Calculated properties

When CH3CH(CH3)OH adsorbed on Ir(111) with an F precoverage of 11.6 nm⁻² (1.03 nm² surface supercell) is calculated with r2SCAN+rVV10//rev-vdW-DF2 (remark: the same calculation in rev-vdW-DF2 missed its lab check on clean surfaces), the adsorption energy, with more negative values meaning stronger binding is -2.72 eV and the coverage-induced change in adsorption energy from the clean surface (positive if weaker) is -1.63 eV.

We ran ωB97M-V//PBE0-D3(BJ) on the gas-phase reaction ScCl2(NEt2) → ScCl2 + NEt2 (remark: not checked against measurements; unsure, as CCSD(T) disagrees) and found that its bond-breaking enthalpy at 298 K is 364.6 kJ/mol, its G(products) − G(reactants) at 298 K and 1 bar is 310 kJ/mol, its G(products) − G(reactants) at 500 K and 1 bar is 272 kJ/mol and its G(products) − G(reactants) at 700 K and 1 bar is 233 kJ/mol.